Calculated properties

rev-vdW-DF2 run on chd adsorbed on Ru(0001), chd: 1,3-cyclohexadiene finished: smallest bond length between C of the adsorbate and Ru of the surface = 2.16 Å, smallest bond length between H of the adsorbate and Ru of the surface = 1.87 Å, longest intra-adsorbate C-C bond length = 1.53 Å, r(C–H) within the adsorbate = 1.16 Å